Formula & Symmetry & Functional & V/N [Å^3/atom] \\
\hline
Cu1 Na2 S4 Sb1 & No. 42 & r2SCAN & 24.3 \\